TiK8As4 (Fd-3m) by r2SCAN+rVV10 => nearest-neighbour bond length d(Ti–As) 2.55 angstrom, nearest-neighbour bond length d(K–Ti) 3.29 angstrom, nearest-neighbour bond length d(K–As) 3.43 angstrom
CoTiF6 (R-3) by r2SCAN+U => nearest-neighbour bond length d(Ti–F) 1.88 angstrom, nearest-neighbour bond length d(Co–F) 2.03 angstrom
NaNiSO4F (C2/c) by r2SCAN+U => nearest-neighbour bond length d(S–O) 1.48 angstrom, nearest-neighbour bond length d(Ni–F) 1.92 angstrom, nearest-neighbour bond length d(Na–F) 2.13 angstrom
Sn4SeS3 (Pm) by r2SCAN+rVV10 => nearest-neighbour bond length d(Sn–S) 2.62 angstrom, nearest-neighbour bond length d(Sn–Se) 2.75 angstrom
BiAgOTe (P4/nmm) by r²SCAN => nearest-neighbour bond length d(Bi–O) 2.37 angstrom, distance between nearest silver atoms 2.89 angstrom, nearest-neighbour bond length d(Ag–Te) 2.90 angstrom
PtCdCl6 (P-31c) by r2SCAN+rVV10 => nearest-neighbour bond length d(Pt–Cl) 2.33 angstrom, nearest-neighbour bond length d(Cd–Cl) 2.62 angstrom
MgBa2H6 (P-3m1) by r²SCAN => nearest-neighbour bond length d(Mg–H) 1.97 angstrom, nearest-neighbour bond length d(Ba–H) 2.74 angstrom
D0a Ni3Mo by r²SCAN => distance between nearest nickel atoms 2.47 angstrom, nearest-neighbour bond length d(Mo–Ni) 2.49 angstrom
Bi2Ge3S6 (C2/m) by r²SCAN => nearest-neighbour bond length d(Ge–S) 2.39 angstrom, nearest-neighbour bond length d(Bi–S) 2.68 angstrom
PtYSr2O6 (P21/c) by r²SCAN => nearest-neighbour bond length d(Pt–O) 1.98 angstrom, nearest-neighbour bond length d(Y–O) 2.20 angstrom, nearest-neighbour bond length d(Sr–O) 2.55 angstrom
Sn2CrSr3O9 (C2/m) by r2SCAN+U => nearest-neighbour bond length d(Cr–O) 1.89 angstrom, nearest-neighbour bond length d(Sn–O) 2.02 angstrom, nearest-neighbour bond length d(Sr–O) 2.63 angstrom
Mg2CaAs2 (P-3m1) by r²SCAN => nearest-neighbour bond length d(Mg–As) 2.64 angstrom, nearest-neighbour bond length d(Ca–As) 3.08 angstrom